First-principles data

the reaction Cu(acac)2* → Cu(acac)* + acac* on Al-terminated θ-CuAl2(001) precovered with 15.9 Al per nm² (1.83 nm² cell, acac: acetylacetonate) was studied in rev-vdW-DF2 (remark: this method missed its lab check on clean surfaces' barriers; the saddle is mainly another motion than the bond's breaking; the clean surface's value is doubtful), where its difference in gas-referenced transition-state energy between the covered and clean surfaces (covered − clean) equals -0.10 eV.
Within RPBE//rev-vdW-DF2, the reaction Ru(EtCp)(dmpd)* → Ru(CH3C(CH)CHC(CH2)CH3)(EtCp)* + H* on Ru(0001) precovered with 0.6 (EtCp) per nm² (1.59 nm² cell, dmpd: 2,4-dimethylpentadienyl) is found to have a difference in gas-referenced transition-state energy between the covered and clean surfaces (covered − clean) of 0.29 eV.